Simulation summary

Formula  Symmetry  Method  Cell volume per atom [A^3/atom]
HfWGaC  P-3m1, no. 164  r²SCAN  14.6